{"compound": "GeSi2N4", "space_group": "#74", "system": "C_{N} (next to 1 Ge and 3 Si), 1 in 16", "method": "LDA", "remark": "doubtful: it includes the strain energy of another functional's geometry", "substitution energy [eV]": 4.4}